Calculated properties

- YPdGa₂Al₄ [P4/mmm]: SCAN+rVV10 volume 17.8 Å³ per atom
- Zr₃SnO₈ [P4̄3m]: DFT (PBEsol) volume 11.1 Å³ per atom
- Ta₂W₃N₅ [P6̄m2]: AM05 volume 10.2 Å³ per atom
- Sr₂NiCuP₂ [P6̄m2]: DFT (LDA) volume 19.1 Å³ per atom
- Rb₂NaIrO₆ [Fm3̄m]: DFT (PBEsol) volume 15.0 Å³ per atom
- ordered CoGa₀.₂₅Al₀.₇₅ [Pmmm]: PET-OMat-S (machine-learned potential) volume 11.7 Å³ per atom
- BaPt₄Cd [F4̄3m], +2% equibiaxial strain in (001): AM05 volume 19.3 Å³ per atom
- Ni3Au3Ag2 [Fmm2]: HISS (remark: doubtful: the cell isn't fully relaxed) volume 15.8 Å³ per atom
- MnGaSn [I4mm], +1% equibiaxial strain in (001): DFT (PBEsol) volume 16.6 Å³ per atom
- N₂S₃O₂ [C2/c], at 8 GPa: r²SCAN+D3(BJ)-ATM volume 13.0 Å³ per atom
- V3WSi2C2 [P3m1]: PET-OMat-S (machine-learned potential) volume 11.8 Å³ per atom
- BaCaPH [P6₃mc]: rev-vdW-DF2 volume 27.0 Å³ per atom
- CaIrGaAl [R3m]: PET-OMAD-S (machine-learned potential) volume 20.5 Å³ per atom
- TiGeO₄ [I4̄m2], -2% equibiaxial strain in (001): DFT (PBEsol) volume 10.9 Å³ per atom
- NbV5 [C2/m]: hybrid DFT (HSE06) volume 13.9 Å³ per atom
- Ba₄C₃F [Pm3̄m]: DFT (PBEsol) volume 23.1 Å³ per atom